Computed values

C (Fd-3m) (under a constant hydrostatic pressure of 8 GPa, in tension along [100], other stresses relaxed, stress and strain counted from the hydrostatic state) was studied in r2SCAN meta-GGA, where its separation of the neighboring carbon atoms pulled apart most under tensile loading to 0% strain equals 1.532 Å, its separation of the neighboring carbon atoms pulled apart most under tensile loading to 1% strain equals 1.536 Å, its separation of the neighboring carbon atoms pulled apart most under tensile loading to 2.5% strain equals 1.543 Å, its separation of the neighboring carbon atoms pulled apart most under tensile loading to 5% strain equals 1.554 Å, its separation of the neighboring carbon atoms pulled apart most under tensile loading to 7.5% strain equals 1.566 Å and its separation of the neighboring carbon atoms pulled apart most under tensile loading to 10% strain equals 1.579 Å.